Simulation summary

formula & symmetry & theory & result \\
\hline
RbBaSiO₃(OH) & #4 & r²SCAN & mean Bader basin volume (Rb) 24.6 Å³; mean Bader basin volume (Ba) 25.9 Å³; mean Bader basin volume (H) 1.5 Å³; mean Bader basin volume (Si) 3.0 Å³; mean Bader basin volume (O) 18.0 Å³ \\
Cs₂HgCd₂Se₄ & #12 & r2SCAN+rVV10 & mean Bader basin volume (Cs) 37.3 Å³; mean Bader basin volume (Hg) 24.8 Å³; mean Bader basin volume (Cd) 20.6 Å³; mean Bader basin volume (Se) 35.3 Å³ \\
Y₂InB₂ & #65 & r²SCAN & mean Bader basin volume (Y) 16.1 Å³; mean Bader basin volume (In) 33.2 Å³; mean Bader basin volume (B) 13.2 Å³ \\
La₆BiSe₅ & #12 & r2SCAN+rVV10 & mean Bader basin volume (La) 23.9 Å³; mean Bader basin volume (Bi) 43.0 Å³; mean Bader basin volume (Se) 33.4 Å³ \\